DFT results

Al on In's site with added H near the interface of amorphous Al2O3 on amorphous In3GaZn2O8, 0.1 Å into the amorphous Al2O3 from interface 1 by DFT-r2SCAN (remark: one site in one model; shallow levels aren't counted; includes a wider rearrangement of the stack) -> stable charge state q for any E<sub>F</sub> in the a-In<sub>3</sub>GaZn<sub>2</sub>O<sub>8</sub> gap 1 e
oxygen vacancy with incorporated fluorine near the interface between amorphous HfO<sub>2</sub> and the amorphous In<sub>3</sub>GaZn<sub>2</sub>O<sub>8</sub> beneath it, 0.5 Å into the a-In<sub>3</sub>GaZn<sub>2</sub>O<sub>8</sub> from interface 1 by HISS (remark: one site in one model; shallow levels aren't counted) -> stable charge state q for any E<sub>F</sub> in the a-In<sub>3</sub>GaZn<sub>2</sub>O<sub>8</sub> gap 1 e